Calculated properties

MoSSe, sheet
functional: GGA-PBEsol
remark: doubtful
electron affinity (EA): 4.32 eV

Bi<sub>5</sub>SbSeTe<sub>8</sub>, freestanding sheet, uniaxially strained by -0.75% along a shortest lattice vector
functional: GGA-PBEsol
electron affinity (EA): 4.49 eV